Calculated properties

Within r2SCAN+rVV10, AlFe2S5Sb [P2_1, #4] is found to have a net magnetic moment of 0.0 μB per atom. Within r2SCAN+rVV10, AsNbO3 [P2_1, #4] is found to have a net magnetic moment of 0.0 μB per atom. Within r2SCAN+rVV10, AgBi3Sn2 [P3m1, #156] is found to have a net magnetic moment of 0.0 μB per atom. LaNbO3 [P21] was studied in r2SCAN, where its net magnetic moment equals 0.0 μB per atom. HoIr3 [Pm-3m] was studied in PBEsol (remark: 4f moments left out), where its net magnetic moment equals 0.0 μB per atom. TaIr [P21/m] was studied in r2SCAN, where its net magnetic moment equals 0.0 μB per atom. Within r2SCAN+D4, Bi2La3PtSb [R3m, #160] is found to have a net magnetic moment of 0.0 μB per atom. Within r2SCAN, Fe5SiW [Amm2, #38] is found to have a net magnetic moment of 1.6 μB per atom.